Simulation summary

With PBEsol+DMFT, we obtain for half-Heusler ErNiSb a highest long-lived on-site d-electron moment in the paramagnetic (PM) phase of 0.012 μ_B and a largest instantaneous d-shell magnetic moment of 0.951 μ_B.